{"compound": "Ge1 Ni4 Si3", "space_group": "No. 146", "system": "+1% isotropic strain within the (0001) plane", "method": "PBEsol", "computed VBM–CBM gap [eV]": 0.00}